the decomposition of adsorbed BHN(C(CH₃)(NCH₃))(CH₃) to adsorbed BN(C(CH₃)(NCH₃))(CH₃) and adsorbed H over Ru(0001) was studied in r2SCAN+rVV10//rev-vdW-DF2 (remark: the same calculation in rev-vdW-DF2 missed its lab check), where its energy barrier for the surface reaction from the adsorbed initial state equals 0.22 eV.

the reaction CH3CH2OH* → CH3CHOH* + H* on Mo(110) precovered with 10.7 F per nm² (1.12 nm² cell) was studied in RPBE//rev-vdW-DF2 (remark: the layer has a lower arrangement that the search missed; the barrier may be too high, as the path starts above the reactants' lowest state; the layer rearranges into a higher form than its reference, and a lower one may exist), where its energy barrier for the surface reaction from the adsorbed initial state equals 1.58 eV and its transition-state destabilization relative to the clean surface, both energies referenced to the gas (positive = less stable) equals 0.48 eV.

Within RPBE//rev-vdW-DF2, the reaction Rh(acac)(cod)* → Rh(cyclo[CCH2CH2CHCHCH2CH2CH])(acac)* + H* on Rh(211) (acac: acetylacetonate, cod: 1,5-cyclooctadiene) is found to have an energy barrier for the surface reaction from the adsorbed initial state of 0.17 eV and an apparent activation barrier, referenced to the gas-phase reactant of 0.27 eV.